Calculated properties

PBEsol ΔSCF on r2SCAN+rVV10 geometries gives a surface Si atom (bonded to 3 N, and to O of the adsorbate; 0.2 Å below the adsorbate-free surface's top heavy atom; one of 2 alike) beside intact adsorbed dicobalt hexacarbonyl tert-butylacetylene on clean β-Si3N4(0001) slab (surface coverage 0.67 nm⁻²) (remark: its lab check passed, but had no case like this; the surface is metastable, as it has a lower form; partly dissociated, with a bond stretched by over 18%; at best metastable, as a reacted form is lower; a bond of the surface opens) an EB(Si 2p3/2) (adsorbate-free surface E_vac = 0, calibrated to one experimental line) of 106.54 eV and a Si 2p3/2 binding energy shift relative to the substrate peak of -0.18 eV.
PBEsol ΔSCF on r2SCAN+rVV10 geometries gives a surface Si atom (bonded to 3 Si, and to C of the adsorbate; 1.1 Å below the adsorbate-free surface's top heavy atom) beside reacted AlMe3 (split into C2H6Al (on Si) and CH3 (on Si)) on bare Si(111), with adatoms and rest atoms (2×2) (surface coverage 0.65 nm⁻²) (remark: its lab check passed, but had no case like this; the real surface's full reconstruction is left out; other products may be lower) an EB(Si 2p3/2) (adsorbate-free surface E_vac = 0, calibrated to one experimental line) of 104.27 eV and a Si 2p3/2 binding energy shift relative to the substrate peak of 0.05 eV.